Simulation summary

When a palladium interstitial defect (Pd_i) in bixbyite In2O3 is calculated with r²SCAN (remark: the spin is unsure; a lower state may be missing), the no. of unpaired e⁻ (charge +4) is 0.0, the no. of unpaired e⁻ (charge +3) is 1, the no. of unpaired e⁻ (charge +2) is 2, the no. of unpaired e⁻ (charge +1) is 1, the no. of unpaired e⁻ (charge 0) is 0.0 and the m_loc(Pd), q = +3, PAW-sphere projection is 0.53 μ_B.